Calculated properties

Ga2AlN2As (P3m1, no. 156), at 4 GPa by PBEsol (remark: without LO-TO splitting) => highest optical phonon frequency at Γ 698 cm^-1
Ta-W-Mo compound TaW3Mo4 (Pmmm, no. 47), +0.75% biaxial strain in the (100) plane by r2SCAN (remark: without LO-TO splitting) => highest optical phonon frequency at Γ 261 cm^-1
zirconium nickel germanide (Zr8Ni3Ge) (P422, no. 89) by PBEsol (remark: without LO-TO splitting) => highest optical phonon frequency at Γ 233 cm^-1
NaGeP (P3m1) by LDA (remark: without LO-TO splitting) => highest optical phonon frequency at Γ 368 cm^-1
W4S3Se5 (P3m1, no. 156) by rVV10 (remark: without LO-TO splitting) => highest optical phonon frequency at Γ 395 cm^-1
LaTiTaO6 (P-31c) by PBEsol (remark: without LO-TO splitting) => highest optical phonon frequency at Γ 742 cm^-1
YScInN3 (P3m1) by PET-OMAD-S (machine-learned potential) (remark: without LO-TO splitting) => highest optical phonon frequency at Γ 599 cm^-1
hafnium thorium iodide (HfThI8) (I-4m2, no. 119) by PET-MAD-S 1.6 (machine-learned potential) (remark: without LO-TO splitting) => highest optical phonon frequency at Γ 161 cm^-1
scandium tantalum carbide (ScTaC2) (R3m, no. 160) by SevenNet-0 (machine-learned potential) (remark: without LO-TO splitting) => highest optical phonon frequency at Γ 595 cm^-1
AgSeO3 (P21/m, no. 11), +4.5% biaxial strain in the (001) plane by r2SCAN (remark: without LO-TO splitting) => highest optical phonon frequency at Γ 848 cm^-1
Zr-W-Pt compound Zr6WPt (I4/mmm, no. 139), at 3 GPa by r2SCAN (remark: without LO-TO splitting) => highest optical phonon frequency at Γ 208 cm^-1
CuAgCoBr4 (I-4), +1.5% uniaxial strain along [110] by HSE06 (remark: without LO-TO splitting) => highest optical phonon frequency at Γ 232 cm^-1